Computed values

The neutral selenium vacancy in VTl3Se4 [I-43m, #217] was studied in r²SCAN+rVV10, where its total magnetic moment change ΔM upon vacancy formation equals 2 μ_B.

Within r²SCAN+rVV10, the neutral cadmium vacancy in CdCs2S2 [Ibam, #72] is found to have a total magnetic moment change ΔM upon vacancy formation of 0.00 μ_B.